crystal  space group  case  method  remark  result
Bi2O2Se  I4/mmm  cleavage on the (001) plane, anti-ThCr2Si2-type structure, cut between atomic planes 1.81 Å apart, with Se outermost on one side and Bi on the other  r2SCAN  -  tensile stress across the cleavage plane when rigidly opened by 0.15 Å 4.88 GPa; tensile stress across the cleavage plane when rigidly opened by 0.3 Å 8.85 GPa; tensile stress across the cleavage plane when rigidly opened by 0.45 Å 11.9 GPa; tensile stress across the cleavage plane when rigidly opened by 0.6 Å 13.7 GPa; tensile stress across the cleavage plane when rigidly opened by 0.8 Å 14.9 GPa; tensile stress across the cleavage plane when rigidly opened by 0.91 Å 15.0 GPa
gaseous SiF3(SMe)  -  name: trifluoro(methanethiolato)silane  G0W0@ωB97X-D3(BJ)//ωB97X-D3(BJ)  -  binding energy of occupied level 7, counted from the highest, with levels of like energy grouped 16.9 eV; binding energy of occupied level 8, counted from the highest, with levels of like energy grouped 17.5 eV; binding energy of occupied level 9, counted from the highest, with levels of like energy grouped 18.4 eV; binding energy of occupied level 10, counted from the highest, with levels of like energy grouped 20.0 eV
polar orthorhombic Hf$_{0.5}$Zr$_{0.5}$O$_{2}$ (space group 29) with cation-site Sr at 3.12% and compensating O vacancies on 1.56% of the O sublattice  -  clamped to the polar phase's (111) plane at 0% biaxial strain, in its own lowest orientation, one quasi-random Zr16Hf15SrO63 cell  HSE06 on r2SCAN+rVV10 geometries  not checked against measurements  calculated E$_{gap}$ (counting any defect levels) 5.16 eV
aqueous oxidation of the Ge-Si bond of GeH2-Si on an edge of a ten-atom cage cut from silicon and capped with H, as on a (100) face, with Si elsewhere (a cluster model of SiGe) by H2O2  -  3 further explicit waters, etchant at 1 mol/L, multistep oxidation  ωB97M-V/SMD//B3LYP-D4  this method missed its lab check; the change with temperature is unreliable; ωB97M-V's barriers for Ge and SiGe are far above those from measured etch rates  ΔG‡ at 80 °C (maximum rise in G from the reactants or any prior minimum) 143.3 kJ/mol; log10 k (Eyring, per bond, k in s⁻¹, 80 °C, 1 M etchant) -8.3
SiO$_{2}$ on (001) silicon  -  Si dangling bond (backed by three Si, a model of the Pb1 centre) near the interface, 0.6 Å into the Si from interface 2, total charge 0, reaction: Si-H + H2S → Si-SH + H2  HSE06  one path at one site in one model; not checked against measurements  E$_{TS}$ − [E(neutral passivated site) + E(H$_{2}$S, gas)] 2.70 eV; E$_{final}$ − [E(isolated neutral passivated site) + E(H$_{2}$S, gas)] 0.78 eV
amorphous 2:1:3 indium-gallium-zinc oxide  -  Zn atom (bonded to 4 O; 3.57 Å from the defect) at an O vacancy holding one H (charge +1; as H on metal; the missing O was bonded to 1 In, 1 Ga and 2 Zn; nearest metals Zn at 1.8 Å, Zn at 1.9 Å, In at 2.2 Å, Ga at 2.3 Å and Zn at 3.4 Å)  HSE06 on r2SCAN geometries  such values missed their lab check; a learned potential made the glass  electric quadrupole interaction constant C_Q(⁶⁷Zn) -20.7 MHz
amorphous oxide of In and Zn in the atomic ratio 1:1  -  Zn atom (bonded to 4 O; 3.54 Å from the defect) (the lower in coupling of 2 such) at an O vacancy (charge +2; the missing O was bonded to 1 In and 2 Zn; nearest metals Zn at 2.0 Å, In at 2.1 Å, Zn at 2.4 Å, Zn at 3.4 Å and Zn at 3.4 Å)  r2SCAN  such values missed their lab check; a learned potential made the glass; includes a lasting rearrangement of the glass  electric quadrupole interaction constant C_Q(⁶⁷Zn) 15.7 MHz; η$_{Q}$ 0.83
C-type yttrium(III) oxide  -  complex of germanium incorporated on the yttrium sublattice and an oxygen vacancy (Ge$_{\mathrm{Y}}$–V$_{\mathrm{O}}$), charge +3, on the Y site with 6 O at 2.25 to 2.33 Å  r2SCAN  such values missed their lab check  mean initial-state O 1s binding energy shift of 2 atoms at 3.6 Å from the defect centre, relative to the pristine crystal 0.79 eV; initial-state O 1s core-level shift ΔE$_{B}$ with respect to the perfect crystal for the atom at 4.1 Å from the defect centre 1.09 eV; initial-state O 1s core-level shift ΔE$_{B}$ with respect to the perfect crystal for the atom at 4.4 Å from the defect centre 0.76 eV; initial-state O 1s core-level shift ΔE$_{B}$ with respect to the perfect crystal for the atom at 4.5 Å from the defect centre 0.85 eV